Computed values

rhombohedral Ag<sub>6</sub>Pt<sub>7</sub> (space group R-3m, #166); EAM (force field); C<sub>44</sub>: 27.49 GPa; Poisson's ratio from the Hill-averaged bulk and shear moduli: 0.400; polycrystalline longitudinal elastic wave velocity v<sub>l</sub>: 3.542 km s⁻¹; transverse acoustic velocity v<sub>T</sub> in polycrystalline form: 1.444 km s⁻¹; θ<sub>D</sub>^el: 192.6 K
Ga5AlNP5 (space group Pm), neutral P-on-Ga antisite (site 4 of 5), 24-atom cell, from the pure elements; PET-OMat-S (machine-learned potential); defect formation energy: 2.29 eV
cubic ZrRb<sub>2</sub>Br<sub>6</sub> (111) (space group Fm-3m, #225), 6.1 Å film; HISS; E<sub>vac</sub> − E<sub>CBM</sub>: 3.03 eV
Pb3Sn2SeTe4 (space group I4/mmm), (110) surface, 9.5 Å film; HISS; E<sub>vac</sub> − E<sub>CBM</sub>: 3.72 eV
hexagonal Cu<sub>4</sub>Mn<sub>3</sub>Ge<sub>2</sub> (10-10) (space group P-62m, #189), 17.9 Å film; r²SCAN; calculated energy gap: 0.00 eV
tetragonal Ni<sub>4</sub>PtFe<sub>3</sub> (space group I4/mmm, #139); DFT-LDA; electronic density of states near the Fermi level (within about 0.4 eV): 0.987 states/eV per atom; degree of spin polarisation around E<sub>F</sub>: -47.20 %; highest spin moment of any atom: 2.685 Bohr magnetons
hexagonal SnHgYb (11-20) (space group P6<sub>3</sub>mc, #186), 4.8 Å film; HSE (remark: doubtful: the cells may differ in a second way, such as a distortion that only some of them made, so their differences needn't come from the stated change); electronic density of states near the Fermi level (within about 0.2 eV): 0.440 states/eV per atom
GaV<sub>2</sub>C MAX phase, nickel incorporated on the gallium sublattice, 1 in 8; HSEsol+SOC; electronic density of states near the Fermi level (within about 0.4 eV): 0.405 states/eV per atom